Computed values

Ni5PdFe3Mn (space group #25) by SevenNet-l3i5 (machine-learned potential) => energy of formation -0.07 eV per atom
Hf2SSe3 (space group P2/m), sheet, 1 layer by LDA => electron affinity 5.31 eV
SnInI3 (space group #63), S-for-I substitution (S_{I}) (site 2 of 2), sublattice concentration 1/18 by BEEF-vdW (remark: doubtful: it includes the strain energy of another functional's geometry) => substitution energy 1.10 eV
In5NP3As (space group Cm) by PET-OMAD-S+D3(BJ) (machine-learned potential) => volume 22.9 Å³ per atom
Al3Nb5 (space group #140), (101) face, 4.5 Å thick film by PBEsol => work function 4.06 eV
ordered Ge0.4375Si0.5625 (space group #8) by rVV10 => calculated widest gap near the Fermi level 0.541 eV, calculated gap between filled and empty levels 0.541 eV
orthorhombic MgGeN2, Ru-for-Ge substitution (Ru_{Ge}), sublattice concentration 1/8 by HSE06 => substitution energy 3.29 eV
Al3CuNi2 (space group #123) by PBEsol+DMFT => largest lasting moment of a d shell in the paramagnet 0.021 μB, largest instantaneous moment of a d shell 0.923 μB